Calculated properties

Q: What does HSE06@PBE give for rhombohedral WS2?
A: The calculated electronic band gap is 1.50 eV.
Experimentally, it has an optical gap of 2.07 eV (3R).

Task: estimate the HSE06@PBE result for an ordered Mg0.5Cd0.5S(11-20) slab (space group R3m, #160) (slab thickness = 8.1 Å).
Answer: calculated electronic band gap 3.36 eV

Q: What does HSE06@PBE give for In2AlP2As (space group Imm2, #44)?
A: The calculated electronic band gap is 1.53 eV.

Task: estimate the HSE06 result for an ordered AlP0.5As0.5(11-20) slab (space group R3m, #160) (slab thickness = 9.9 Å).
Answer: calculated electronic band gap 1.50 eV